When Cu1 Li2 O2 [C2/m] is calculated with r²SCAN + SOC, the μ_orb of Cu (spins ∥ b) is 0.022 μ_B and the μ_orb of Cu (spins ∥ [0.42 0 1]) is 0.021 μ_B.